formula  space group  functional  linear dichroism of the S K edge [Mb]  depth of the S K edge's first peak under the conduction band by the Bethe-Salpeter equation [eV]
SiSF$_8$  No. 146  BSE on r2SCAN  2.11  8.4